Simulation summary

Calculations on ZrHf3S4Se4 in No. 6 with PET-MAD-S 1.6+D3(BJ) (machine-learned potential) yield a V/N of 24.0 Å^3/atom.